Calculated properties

When Rh in place of one Si atom 5.1 Å below the Si-terminated C49-TiSi2(021) surface (axes a < c < b) is calculated with BEEF-vdW on rescaled rev-vdW-DF2 geometries (remark: the same calculation in rev-vdW-DF2 missed its lab check on pure metals; the real surface would probably be partly covered by its own adatoms), the Rh-for-Si substitution energy vs. solid rhodium and silicon is 0.04 eV. We ran HSE06 on r²SCAN geometries on an O atom (bonded to 1 In, 1 Ga and 1 Zn at 1.81 to 2.16 Å) in amorphous In-Ga-Zn-O (In:Ga:Zn = 1:3:2) (defect-free, quenched sample 6) (remark: such values missed their lab check; a learned potential made the glass) and found that its ¹⁷O quadrupole coupling constant (C_Q) is 5.45 MHz. When Ca migration by the vacancy mechanism in Ti2AlN in P63/mmc (on Al's site, paired with a vacancy of Al) is calculated with optB86b-vdW on r²SCAN geometries (remark: the same calculation in r2SCAN missed its lab check), the activation energy of diffusion at a fixed vacancy concentration is 0.54 eV. We ran RPBE//r²SCAN+rVV10 on the removal of one surface atom as HfF4(g) on F-covered HfN(100) at a coverage of 9.8 F atoms/nm², starting from the clean surface (0.81 nm² cell) (remark: not checked against measurements; a rebuilt layer, which a real surface needn't reach; an upper bound; r2SCAN+rVV10's magnetism here may be an artefact) and found that its removal energy at the easiest site found, with any ligands taken from the surface is 2.25 eV. We ran PBEsol on the band of the Mo-O stretch of O bonded to two Cu and Mo (one mode per cell) at the reacting site after the step MoO2Cl2 → MoO2Cl* + Cl* on bare Cu(100) (1.0 nm² cell) (remark: such values missed their lab check in r2SCAN+rVV10; the product may have lower forms) and found that its harmonic vibrational frequency is 739 cm⁻¹. When an SnS-type monolayer of Sn$_2$SSe (Sn and S above, Sn and Se below) (uniform polarization reversal at fixed lattice, at the transition state) is calculated with r²SCAN+rVV10 (remark: not checked against measurements), the length of the shortest Sn–S bond at the 5-coordinated Sn site is 2.55 Å, the maximum Sn–S bond length for Sn with coordination number 5 is 3.27 Å, the length of the shortest Sn–Se bond at the 5-coordinated Sn site is 2.66 Å and the maximum Sn–Se bond length for Sn with coordination number 5 is 3.11 Å. When Si-site Mn ($\mathrm{Mn_{Si}}$) in zinc blende SiGe in No. 216 (an ordered alloy, charge +1, spin 1, about Td symmetry, nucleus: Mn with 4 Ge at 2.51 Å, part of the defect and with the most spin) is calculated with PBEsol on HSE06 geometries (remark: not checked against measurements; may be spin-contaminated), the ⁵⁵Mn quadrupole coupling constant C$_Q$ is 0.00 MHz. When AlH$_3$* → AlH$_2$* + H* on the Al-terminated Ni$_2$Al$_3$(10-11) surface is calculated with RPBE//rev-vdW-DF2 (remark: this method puts whole depositions too far uphill), the reaction energy relative to isolated adsorbed species, without coadsorbate interactions is -0.02 eV. We ran HSE06 at r²SCAN's lattice on N in an interstitial position ($\mathrm{N_{i}}$) in diamond (carbon) (charge -1, C2v symmetry) and found that its shortest N–C bond length at the defect is 1.275 Å. We ran harmonic transition-state theory on optB88-vdW//rev-vdW-DF2 on the reaction Me-amd* → CH3CNCH3* + CH3N* on Al/Cu-terminated η2-CuAl(001) (axes b < c < a) (Me-amd: N,N'-dimethylacetamidinate) (remark: the same calculation in rev-vdW-DF2 missed its lab check on barriers; a much lower path may exist) and found that its base-10 logarithm of the forward reaction rate constant in s⁻¹ at 200 °C is 0.7, its base-10 logarithm of the forward reaction rate constant in s⁻¹ at 300 °C is 2.8, its base-10 logarithm of the forward reaction rate constant in s⁻¹ at 400 °C is 4.3 and its common logarithm of the rate constant of the back reaction in s⁻¹ per site, at 300 °C and unit coverages is 3.7. We ran r²SCAN+rVV10 on Al(111) with Ti in a quarter of its top layer (remark: the added element's arrangement is assumed) and found that its E$_{vac}$ − E$_F$ is 4.19 eV. We ran rev-vdW-DF2//r²SCAN+rVV10 on the reaction Al* + 3 F* + 3 CF3COOH(g) → Al vacancy + Al(CF3COO)3(g) + 3 HF(g) at a top Al atom (originally bonded to 3 F and 3 O) on fluorinated alpha-Al$_2$O$_3$(0001), 10.2 F/nm² (in a rebuilt form of the surface, 1.37 nm² cell) (remark: r2SCAN+rVV10 missed its lab check on which materials etch; the surface has many rebuilt forms, and lower ones may exist) and found that its overall reaction energy, normalised to the number of atoms removed is 4.20 eV. When a Si dangling bond back-bonded to three Si atoms near the SiO$_2$/Si(001) interface (0.7 Å into the Si from interface 2, total charge 0, reaction: Si• + H2 → Si-H + H) is calculated with HSE06 (remark: one path at one site in one model; an end point may not be fully relaxed; this method missed its lab check), the ΔE$_{rxn}$ (separated reactants → separated products) is 1.12 eV. We ran r²SCAN+rVV10//rev-vdW-DF2 on the reaction CH3OH* → CH3O* + H* on Mo(110) precovered with 2.3 (EtCp) per nm² (1.75 nm² cell) (remark: not checked against measurements) and found that its reaction energy relative to isolated adsorbed species, without coadsorbate interactions is -1.75 eV. We ran transition-state theory on r²SCAN+rVV10 with RPBE's prefactor on an isolated Fe adatom at the A step of stepped Ni(111) (square microfacet) (remark: this method missed its lab check on barriers; the prefactor is assumed, and may be tenfold off) and found that its push-out rate per path for descending the step at 25 °C is 150000 s⁻¹, its push-out rate per path for descending the step at 100 °C is 4.3e+06 s⁻¹, its push-out rate per path for descending the step at 250 °C is 1.9e+08 s⁻¹ and its push-out rate per path for descending the step at 400 °C is 1.6e+09 s⁻¹. We ran RPBE//rev-vdW-DF2 on *IrO(CH$_2$CHCH$_2$) → *Ir(CH$_2$CHCH$_2$) + *O over Ir(100) and found that its barrier height from the adsorbed reactant to the transition state is 0.61 eV. We ran PBE0-D3(BJ)//ωB97X-D3(BJ) on the gas-phase dissociative electron attachment e⁻ + VHEt3 → VEt3 + H⁻ (remark: not checked against measurements) and found that its 0 K thermochemical threshold energy is 1.47 eV. When outward H diffusion at Ru(10-11) (1.5 H atoms/nm², from its most stable site 2.15 to 4.3 Å deep to that up to 2.15 Å deep, no tunneling) is calculated with rev-vdW-DF2 + harmonic transition-state theory (remark: this method missed its lab check), the rate constant at 200 °C expressed as log₁₀(k/s⁻¹) is 7.1, the rate constant at 300 °C expressed as log₁₀(k/s⁻¹) is 8.2 and the rate constant at 400 °C expressed as log₁₀(k/s⁻¹) is 8.9. We ran r2SCAN on a Ga atom (bonded to 4 O; 3.44 Å from the defect) at interstitial H (charge -1; as H on metal; nearest metals Zn at 1.6 Å, Zn at 1.7 Å, Zn at 2.8 Å, Zn at 3.1 Å and Zn at 3.2 Å) in amorphous Ga-Zn oxide (Ga:Zn = 1:5) (remark: not checked against measurements; a learned potential made the glass; usually not the lowest form at this charge; includes a lasting rearrangement of the glass; without the cell's charged background, about 0.2 eV higher per unit of positive charge; with the core hole its sign may differ) and found that its initial-state ΔBE(Ga 1s) vs. the Ga mean in the defect-free film is 0.10 eV and its change in the atom's initial-state Ga 1s binding energy on introducing the defect is 0.09 eV. When an In atom (with a share of the trapped electrons; neighbours O at 2.07, 2.20, 2.24 and 2.31 Å; H at 2.30 Å; nearest metal In at 2.80 Å; 1.95 Å from the defect) at an O vacancy with one H 2.3 Å away (charge -1; as H on metal; the missing O was bonded to 3 In and 1 Ga; the metals nearest to the vacant site are In at 1.9 Å, In at 1.9 Å, Ga at 2.1 Å, In at 2.6 Å and Ga at 3.6 Å) in amorphous InGaZnO4 is calculated with r2SCAN (remark: not checked against measurements; a learned potential made the glass; it may ionize in a larger cell; metals trap two of the electrons, and in HSE06 such forms are almost never as stable as charge +1; without the cell's charged background, about 0.2 eV higher per unit of positive charge; with the core hole its sign may differ), the initial-state ΔBE(In 1s) vs. the In mean in the defect-free film is 0.35 eV and the change in the atom's initial-state In 1s binding energy on introducing the defect is 0.32 eV. We ran rev-vdW-DF2//r²SCAN+rVV10 on the ligand transfer Cl* + H(Me2amd) → Me2amd* + HCl (Me2amd = N,N'-dimethylacetamidinate), which hands Me2amd to a top Hf atom (originally bonded to 4 O and 3 Cl) on HfO$_2$(-111) (monoclinic, chlorinated surface, 9.2 Cl/nm²) (1.31 nm² cell) (remark: r2SCAN+rVV10 missed its lab check on barriers; a lower path may exist; a surface atom is also pulled from its site; includes a rearrangement after desorption; includes the strain of a crowded layer; the saddle may be that of another motion) and found that its largest cumulative energy rise from any state to a later one on the reaction and desorption pathway is 2.15 eV. When a surface Ti atom (bonded to 2 F and 4 O, and to N of the adsorbate; 1.3 Å below the adsorbate-free surface's top heavy atom) beside intact adsorbed pyridine on fluorinated anatase TiO$_2$(101) bearing F at 5.2 terminal and 5.2 bridging sites per nm² (coverage 0.86 per nm²) is calculated with PBEsol ΔSCF on r²SCAN+rVV10 geometries (remark: its lab check passed, but had no case like this; its calibration, in a metal, may not carry over; less sure, as electrons probably drifted into a level that the hole pulls down; less sure for a transition metal in a compound), the BE(Ti 2p3/2) relative to E$_{vac}$ of the surface prior to adsorption (single-line experimental calibration) is 465.13 eV. We ran transition-state theory on r²SCAN+rVV10 on the reaction O-SiMe(OMe)2* + H2O → O-SiMe(OH)(OMe)* + MeOH (co-reactant's ligand exchange; following O-H* + SiMe(OMe)3 → O-SiMe(OMe)2* + MeOH; the grafted Si is bonded to one O of the surface) on (101)-oriented alpha-cristobalite SiO$_2$ with a silanol number of 4.9 OH/nm2 (all single silanols) (1.63 nm² cell) (remark: this method missed its lab check on barriers; a higher saddle may lie on the way) and found that its log10(r/s⁻¹) per free site from the gas at 1 Torr and 100 °C is -5.2, its log10(r/s⁻¹) per free site from the gas at 1 Torr and 200 °C is -4.0, its log10(r/s⁻¹) per free site from the gas at 1 Torr and 300 °C is -3.3, its log10(r/s⁻¹) per free site from the gas at 1 Torr and 400 °C is -2.7, its log10 of the rate constant (s⁻¹) for reaction from the adsorbed state at 100 °C is -3.5 and its log10 of the rate constant (s⁻¹) for reaction from the adsorbed state at 200 °C is -0.4. We ran HSE06 ΔSCF on r²SCAN geometries on Ag on Mg's site in MgO in Fm-3m (charge -1, atom: Mg with 6 O at 1.95 to 2.12 Å, 4.3 Å from the defect) (remark: such values missed their lab check, which had only other elements; the frozen core may make Mg's shifts 10 to 20% too large) and found that its Mg 2p core-level shift relative to the perfect crystal is -0.68 eV.